First-principles data

- NaNbSe₂ (space group P6₃/mmc, #194): r2SCAN+rVV10, fully quasi-harmonic fully quasi-harmonic mean linear thermal expansivity at T = 300 K computed with r2SCAN 12.6 ppm/°C
- BeCN₂ (space group Cm, #8): r2SCAN+rVV10, fully quasi-harmonic fully quasi-harmonic mean linear thermal expansivity at T = 300 K computed with r2SCAN 6.8 ppm/°C